Computed values

Co (cobalt) (#225), N atom adsorption on the (111) surface, non-reconstructed (332) vicinal, 11.3 Å terraces separated by close-packed type-B steps with triangular microfacets, N occupying fcc step sites 7.3 Å apart along the step, each binding 2 Co on the step edge and 1 in the terrace; PBEsol; height h above the ideal (unrelaxed) step edge: 1.02 Å; lateral offset from the unrelaxed step edge toward the lower terrace: -0.61 Å; closest N-Co contact: 1.74 Å
Ir (iridium) (#225), N atom adsorption on the (111) surface, N adsorbed in a threefold fcc hollow at the close-packed B step (triangular microfacet), coordinated to 2 Ir in the terrace and 1 at the step base, one adsorbate every 8.1 Å along the step, unreconstructed stepped (332) with 12.5 Å wide terraces; PBEsol; height h above the ideal (unrelaxed) step edge: -0.94 Å; lateral offset from the unrelaxed step edge toward the lower terrace: 2.50 Å; closest N-Ir contact: 1.97 Å